First-principles data

## rhombohedral GaBP₂ (R3m), +3% [11̄00] uniaxial strain, lateral dimensions fixed
PET-MAD-S 1.6+D3(BJ) (machine-learned potential) results
strain energy: 8.922 meV/atom
axial stress under uniaxial loading (tensile positive): 5.937 GPa